the study of a defect (r2SCAN, along one configuration coordinate) run on o-HfO2 (Pca21, No. 29), N_O finished: defect's Huang-Rhys factor = 24.6, room-temperature width of the acceptor's emission band = 0.71 eV
the study of a defect (r2SCAN+rVV10, along one configuration coordinate) run on AsI5Rb2 (I4mm, No. 107), Te_I finished: defect's Huang-Rhys factor = 31.0
the study of a defect (r2SCAN, along one configuration coordinate) run on LiBi3SiO7 (P63), N on O's site finished: defect's Huang-Rhys factor = 16.8
the study of a defect (r2SCAN+rVV10, along one configuration coordinate) run on AgAlCd2Se4 (I-42m, No. 121), As_Se finished: defect's Huang-Rhys factor = 9.4, room-temperature width of the acceptor's emission band = 0.27 eV
the study of a defect (r2SCAN, along one configuration coordinate) run on AlO9V3 (C2/c, No. 15), Si_V finished: defect's Huang-Rhys factor = 10.2, room-temperature width of the acceptor's emission band = 0.61 eV
the study of a defect (r2SCAN+rVV10, along one configuration coordinate) run on LiCuGaAlS4 (P2221), P on S's site finished: defect's Huang-Rhys factor = 4.7
the study of a defect (r2SCAN, along one configuration coordinate) run on I3KP2Sr4 (P-3m1, No. 164), Te_I finished: defect's Huang-Rhys factor = 17.2
the study of a defect (r2SCAN, along one configuration coordinate) run on Cu2Se3SiTeZn (Cm, No. 8), Ni_Cu finished: defect's Huang-Rhys factor = 4.9, room-temperature width of the acceptor's emission band = 0.19 eV